Computed values

We ran r²SCAN, against HSE06's band edges on gallium at the titanium position in geikielite (MgTiO3) (#148) and found that its acceptor level above the VBM is 1.31 eV and its depth of the defect's deepest level from the nearer band edge is 1.31 eV.
When zinc on the tin site in tetragonal MgZnSn2As4 (#82) is calculated with r²SCAN+rVV10, against HSE06's band edges, the acceptor level above the VBM is 0.12 eV and the depth of the defect's deepest level from the nearer band edge is 0.30 eV.
We ran r²SCAN+rVV10, against HSE06's band edges on potassium at the cadmium position in tetragonal MgCd2ZnSe4 (#82) and found that its acceptor level above the VBM is 0.78 eV and its depth of the defect's deepest level from the nearer band edge is 0.78 eV.
When gallium at the silicon position in 10H-SiC (#156) is calculated with r²SCAN, against HSE06's band edges, the acceptor level above the VBM is 0.74 eV and the depth of the defect's deepest level from the nearer band edge is 0.74 eV.
We ran a hydrogen-like model (on r²SCAN's band mass) on Zn on Ga's site in CdGa4As4Se (R3m) (remark: a hydrogen-like estimate) and found that its acceptor level above the VBM is 0.04 eV and its depth of the defect's deepest level from the nearer band edge is 0.04 eV.
We ran r²SCAN+rVV10, against HSE06's band edges on arsenic at the tellurium position in wurtzite CdTe (#186) and found that its acceptor level above the VBM is 0.12 eV and its depth of the defect's deepest level from the nearer band edge is 0.12 eV.
We ran r²SCAN+rVV10, against HSE06's band edges on copper at the cadmium position in trigonal Cd5Se4S (#156) and found that its acceptor level above the VBM is 1.00 eV, its depth of the defect's deepest level from the nearer band edge is 0.57 eV, its photon energy ħω_max at the maximum of the defect emission band is 0.46 eV and its classical carrier capture barrier ΔE_b is 0.45 eV.
We ran r²SCAN, against HSE06's band edges on Zn on Sc's site in Sc2O3 (R-3c) and found that its acceptor level above the VBM is 1.14 eV, its depth of the defect's deepest level from the nearer band edge is 1.14 eV, its photon energy ħω_max at the maximum of the defect emission band is 4.06 eV and its classical carrier capture barrier ΔE_b is 4.93 eV.
We ran r²SCAN+rVV10, against HSE06's band edges on cobalt at an interstitial site in monoclinic Sn2Te5 (#12) and found that its acceptor level above the VBM is 0.24 eV and its depth of the defect's deepest level from the nearer band edge is 0.15 eV.
We ran a hydrogen-like model (on r²SCAN's band mass) on cadmium at the indium position in wurtzite InAs (#186) (remark: a hydrogen-like estimate) and found that its acceptor level above the VBM is 0.04 eV and its depth of the defect's deepest level from the nearer band edge is 0.04 eV.
We ran r²SCAN, against HSE06's band edges on indium at the silicon position in tetragonal Zn2SnSiP4 (#82) and found that its acceptor level above the VBM is 0.17 eV and its depth of the defect's deepest level from the nearer band edge is 0.17 eV.
We ran r²SCAN, against HSE06's band edges on iron at the silicon position in tetragonal Ag6SiO4(SO4) (#141) and found that its acceptor level above the VBM is 0.63 eV and its depth of the defect's deepest level from the nearer band edge is 0.28 eV.
We ran r²SCAN, against HSE06's band edges on cesium at the barium position in tetragonal BaO2 (#139) and found that its acceptor level above the VBM is 1.31 eV, its depth of the defect's deepest level from the nearer band edge is 1.31 eV, its photon energy ħω_max at the maximum of the defect emission band is 1.28 eV and its classical carrier capture barrier ΔE_b is 0.33 eV.
When aluminum at the titanium position in cubic Zn2Ti3O8 is calculated with r²SCAN, against HSE06's band edges, the acceptor level above the VBM is 1.10 eV, the classical carrier capture barrier ΔE_b is 0.93 eV and the acceptor-related emission peak energy is 2.12 eV.
We ran r²SCAN, against HSE06's band edges on thallium at the germanium position in triclinic Ge3Si13 (#1) and found that its acceptor level above the VBM is 0.09 eV and its depth of the defect's deepest level from the nearer band edge is 0.09 eV.
We ran r²SCAN, against HSE06's band edges on mercury at the aluminum position in tetragonal CuZn2AlTe4 (#121) and found that its acceptor level above the VBM is 0.15 eV and its depth of the defect's deepest level from the nearer band edge is 0.15 eV.